Mo5 Ta3 in P4mm
functional: AM05
remark: doubtful: it includes the strain energy of another functional's geometry
E$_{form}$: -0.12 eV/atom

LaYTl2Te3S in Pm
functional: TPSS
remark: doubtful: it includes the strain energy of another functional's geometry
E$_{form}$: -1.22 eV/atom

Ba2 O5 Y2 in C2/m
functional: DFT-PBEsol
E$_{form}$: -3.16 eV/atom

Ir6 Mo1 Zr1 in P4/mmm
functional: DFT (r2SCAN)
E$_{form}$: -0.58 eV/atom